Calculated properties

tetragonal IrAl3 in P4_2/mnm, (1 0 0) face, film thickness 16.3 Å | DFT-PBEsol | workfunction: 4.54 eV
orthorhombic Y6Rh5Pd in Cmmm, (0 1 0) face, film thickness 14.4 Å | DFT (r2SCAN) | workfunction: 3.48 eV
Sc6MnAs2 in P-62m, (10-10) surface, 12.5 Å film | HISS | workfunction: 2.76 eV
Heusler TiPd2In, (1 1 0) face, film thickness 9.0 Å | optB88-vdW | workfunction: 4.44 eV
NiFe, (110) slab, ≈10-Å-thick layer, film plane {110} in the underlying cubic frame, outermost Fe exchanged for Co | DFT (r2SCAN) | workfunction: 4.25 eV
Cu4ZnAl in C2/m, (010) surface, 7.0 Å film | hybrid DFT (HSE06) | workfunction: 4.28 eV
orthorhombic La2In in Pnma, (0 1 0) face, film thickness 11.1 Å | DFT-PBEsol | workfunction: 3.18 eV
orthorhombic Ta6Cr5Mn in Immm, (0 0 1) face, film thickness 19.4 Å | DFT (r2SCAN) | workfunction: 4.78 eV
hexagonal ScZrSnC in P6_3mc, (11-20) face, film thickness 5.0 Å | DFT-PBEsol | workfunction: 3.33 eV
rhombohedral Co3Zn in R-3m, (10-10) face, film thickness 6.5 Å | hybrid DFT (HSE06) | workfunction: 4.28 eV
orthorhombic LaY3In2 in Pmc2_1, (1 1 0) face, film thickness 9.3 Å | hybrid DFT (HSE06) | workfunction: 3.47 eV
tetragonal Ag8Ge in I4/mmm, (1 0 0) face, film thickness 4.3 Å | DFT (r2SCAN) | workfunction: 4.07 eV
tetragonal LaAgCuGe2 in I-4m2, (1 0 0) face, film thickness 4.3 Å | DFT (r2SCAN) | workfunction: 3.78 eV
tetragonal PdAgZn2 in P4/mmm, (1 1 0) face, film thickness 8.0 Å | v2-sregTM | workfunction: 4.52 eV
orthorhombic Pu in Fddd, (0 1 0) face, film thickness 12.4 Å | optB86b-vdW | workfunction: 3.42 eV
tetragonal Pd4Ag5 in I4/mmm, (0 0 1) face, film thickness 7.9 Å | r2SCAN+D3(BJ) (remark: doubtful: the k-mesh, or the interpolation on it, may be too coarse) | workfunction: 4.65 eV
Ba2ZnIn, (110) film, about 14 Å thick | DFT-PBEsol | workfunction: 2.68 eV
monoclinic Pt2Pd2Ni5 in C2/m, (0 0 1) face, film thickness 11.0 Å | optPBE-vdW | workfunction: 5.39 eV
monoclinic HgP2 in Cm, (11-20) face, film thickness 6.7 Å | DFT (r2SCAN) | workfunction: 4.81 eV
tetragonal Au4Cu in I4/mmm, (1 0 1) face, film thickness 8.5 Å | hybrid DFT (HSE06) (remark: doubtful) | workfunction: 4.89 eV
HfZrCuSi4 in Cmcm, (001) surface, 9.1 Å film | hybrid DFT (HSE06) | workfunction: 4.42 eV
Sr3Zn2Sn4, (110) film, about 9 Å thick (on the ordered crystal's own axes), with Ge for the outermost Sn | DFT (r2SCAN) | workfunction: 3.04 eV
tetragonal ScPtCu in I4mm, (1 0 0) face, film thickness 5.0 Å | hybrid DFT (HSE06) (remark: doubtful) | workfunction: 3.72 eV
CrIrNi, (010) slab, about 8 Å thick, orientation given in the ordered crystal's axes, with vanadium in place of the outermost chromium | hybrid DFT (HSE06) | workfunction: 5.10 eV